DFT results

According to SCAN, S<sub>6</sub>Se<sub>4</sub>Sn<sub>3</sub>Ta<sub>2</sub> (space group P3m1, #156) (pressure: 1.5 GPa) has a theoretical E<sub>g</sub> of 0.0 eV.
According to HSE06, Fe4Co6Pd5Pt (space group P-1) has a theoretical E<sub>g</sub> of 0.0 eV.
At the PBEsol+DMFT level, CrBi4Te7 (space group C2/m) (+0.8% biaxial strain in the (010) plane) shows a theoretical E<sub>g</sub> of 0.0 eV.
According to HSE06, baddeleyite-type NOTa (pressure: 10 GPa) has a theoretical E<sub>g</sub> of 3.1 eV. Experiment gives NOTa (P21/c) at ambient pressure a band gap of 2.5 eV.
At the MN12-SX level, GeSi<sub>11</sub> (space group P31m, #157) shows a theoretical E<sub>g</sub> of 0.9 eV.
At the HSE06 level, CuHg2AlSe4 (space group Cm) shows a theoretical E<sub>g</sub> of 0.6 eV.
At the HSE06 level, B<sub>3</sub>Ga<sub>4</sub>N<sub>6</sub>P (space group R3m, #160) (with the lattice vectors of Al<sub>4</sub>B<sub>3</sub>N<sub>6</sub>P) shows a theoretical E<sub>g</sub> of 1.7 eV.
At the PBEsol+DMFT level, IrMn<sub>3</sub> (space group I4/mmm, #139) shows a theoretical E<sub>g</sub> of 0.0 eV. In experiments on IrMn3 (L12 (AuCu3 type), Pm-3m), the band gap is 0 eV (metallic, no gap).